Simulation summary

With ωB97M-V//ωB97X-D3(BJ), we obtain for the gas-phase ion-pair formation e⁻ + EtOH → CH2CH2OH⁺ (rearranged) + H⁻ + e⁻ (parent molecule: ethanol) (remark: not checked against measurements) a thermochemical reaction threshold ΔE(0 K) of 9.83 eV. Calculations on gas-phase formation of the bare P⁺ ion via e⁻ + P(SH) → P⁺ + SH + 2e⁻ with CCSD(T)//ωB97X-D3(BJ) (remark: not checked against measurements; a ground state's spin is unsure) yield a thermochemical reaction threshold ΔE(0 K) of 13.08 eV. With scalar-relativistic r²SCAN, we obtain for the Cr–Cu pair (neutral atoms, isolated) (lowest of the calculated electronic states) a highest occupied orbital eigenvalue ε_H at 0.25 Å of -4.71 eV, a highest occupied orbital eigenvalue ε_H at 0.3 Å of -6.02 eV, a highest occupied orbital eigenvalue ε_H at 0.35 Å of -5.41 eV, a highest occupied orbital eigenvalue ε_H at 0.4 Å of -6.18 eV, a highest occupied orbital eigenvalue ε_H at 0.45 Å of -5.28 eV and a highest occupied orbital eigenvalue ε_H at 0.5 Å of -4.20 eV. Calculations on the aqueous cleavage of the Si-H bond of Si(SiH3)2F-H (a cluster model of silicon) by water (3 further explicit waters, in pure water, associative path) with ωB97M-V/C-PCM//B3LYP-D4 (remark: this method missed its lab check; the change with temperature is unreliable) yield a common logarithm of the transition-state theory (TST) rate per bond per second in pure water at 80 °C of -0.6 and a common logarithm of the transition-state theory (TST) rate per bond per second in pure water at 160 °C of 0.5. Calculations on the elementary step Mo(cyclo[C(CHCH3)CHCHCHCHCH])(ads) → Mo(ads) + cyclo[C(CHCH3)CHCHCHCHCH](ads) on the Mo(321) surface with optB88-vdW//rev-vdW-DF2 (remark: the same calculation in rev-vdW-DF2 missed its lab check; no saddle, as the path falls straight to the products) yield an energy of the highest point on the proposed path relative to the adsorbed reactant of 0.29 eV. Calculations on a free-standing 1.17 nm thick (11-20) film of WC in P-6m2 (8 atomic layers) with PBEsol on rescaled r²SCAN geometries (remark: not checked against measurements) yield an energy per atom relative to the bulk crystal at 0 K of 0.462 eV atom⁻¹ and an energy relative to bulk, normalised to the nominal surface area (T = 0 K) of 4.17 J/m2. Calculations on the Hg_Si defect in 4H-carborundum (ground-state configuration in each charge state) with r2SCAN meta-GGA (remark: not checked against measurements) yield a relaxation volume in charge state 0 of 11.0 Å³, a dE_f/dε for biaxial strain in the (001) plane, tension positive, q = 0 of -213 meV/% and a strain derivative of the defect formation energy under uniaxial tension along [100], charge state 0 of -85 meV/%. With HSE06-D3(BJ)//r²SCAN+rVV10, we obtain for the etch step (*Si)(*SiH)2Si(OH) + H2O(g) → (*SiH)2Si(OH)2 + *SiH (H2O breaking the Si-Si back bond) on Si(110), with one H on each top Si atom (1.25 nm² cell) (remark: its k-points omit Γ, so the gap may be too wide) a calculated pre-reaction bandgap of the thin slab with surface states of 2.51 eV, an energy of the highest occupied state of the initial slab, referenced to vacuum of -5.63 eV, an energy of the lowest unoccupied state of the initial slab, referenced to vacuum of -3.12 eV, a calculated thin-slab energy gap at the reaction saddle point, taking surface states into account of 2.37 eV and a calculated HOMO–LUMO gap of the thin slab with the reaction products adsorbed, including surface states of 2.54 eV.